Calculated properties

Compound; Space group; System; Method; Remark; Result
ordered Mg₀.₂₅Cd₀.₇₅Te; I4̄2m; Cd vacancy defect (v_Cd), defect at 4d (0, 0.5, 0.25), synthesis conditions under which it forms most readily; r2SCAN+rVV10 with HSE06 band edges; further charges may be stable; "defect formation energy ΔHD,q (q = +3, EF = EV) 1.88 eV; defect formation energy ΔHD,q (q = +2, EF = EV) 1.70 eV; defect formation energy ΔHD,q (q = 0, EF = EV) 2.14 eV; defect formation energy ΔHD,q (q = -1, EF = EV) 2.40 eV; defect formation energy ΔHD,q (q = -2, EF = EV) 3.34 eV"
Ti2GaC MAX phase; P63/mmc; neutral Ga vacancy, Ga-rich; r2SCAN meta-GGA; -; "unrelaxed formation energy E_f 2.93 eV; total moment difference (final − initial) 0.0 Bohr magnetons"